Computed values

With r²SCAN+rVV10, we obtain for Sc<sub>8</sub>Fe<sub>2</sub>In<sub>3</sub>Ga<sub>3</sub> [I4/mmm, tetragonal] a volume of 18.8 Å³ per atom.

Calculations on Sr<sub>2</sub>CdBi<sub>2</sub> [Cmc2<sub>1</sub>, orthorhombic] with DFT-HSE06 yield a volume of 35.8 Å³ per atom.